First-principles data

With r2SCAN+rVV10, we obtain for the reaction WCl5 → WCl4* + Cl* on amorphous HfO2 with 6.7 OH per 100 Å² of surface (A = 1.19 nm² per cell) (remark: one patch of a glass that a learned potential made; other bonds change too) a Bader charge of the reacting Hf atom at the transition state of 2.74 e, a Bader charge of the reacting O atom at the transition state of -1.04 e, a Bader charge of the reacting W atom at the transition state of 2.42 e and a Bader charge of the reacting Cl atom at the transition state of -0.69 e.